{"compound": "cubic BiKRb2", "space_group": "No. 216", "method": "GGA-PBE", "remark": "doubtful: the cell and its end members may not have kept one structure", "formation energy referenced to the Fm-3m phases of Rb3Bi and K3Bi [meV per atom]": -6.009}